crystal; space group; case; theory; mean atomic volume [A^3/atom]
HfSi₅C₆; R3; -3% biaxial strain in the (0001) plane; GFN1-xTB (tight binding); 11.5